Calculated properties

## AgCu2SbTe4 (space group I-42m)
r²SCAN+rVV10 results
theoretical energy band gap: 0.00 eV

## Eu2VO4 (space group I4/mmm)
r2SCAN results
theoretical energy band gap: 0.00 eV